Computed values

At the LDA level, TiCo₃ (I4/mmm, tetragonal) shows a net spin moment of 0.07 μB/atom.

Measurements on Fe3C (cementite, Pnma) find a saturation moment per atom of 1.2 μB (291 K, average per Fe atom at 18 C). According to r2SCAN, Fe₃C (P6₃22, hexagonal) has a net spin moment of 1.75 μB/atom.

At the r2SCAN level, Ca₂VO₃ (P-3m1, trigonal) (remark: not the ground state) shows a net spin moment of 0.50 μB/atom.

According to HSE06, Co₂AgAl (P4/mmm, tetragonal) has a net spin moment of 0.85 μB/atom.